[strained cells' levels (r2SCAN, without spin-orbit coupling)] Ba3AlN3 in P21/c, temperature: 900, bands: hse06, carriers: holes, doping: 19: DP constant for holes = 1.8 eV
[r2SCAN, harmonic] Zn2P2O7 in P-1: frequency of the lowest-lying optic mode at the Brillouin-zone centre (r²SCAN, imaginary taken as negative) = 82 cm-1, r2SCAN maximum zone-center phonon frequency without the nonanalytic correction = 1137 cm-1, lowest wavenumber of the cell-doubling phonons calculated with r2SCAN (negative if imaginary) = -33 cm-1, largest imaginary phonon frequency (r2SCAN, given as negative, 0 if none) = -33 cm-1, highest phonon frequency calculated with r2SCAN = 1241 cm-1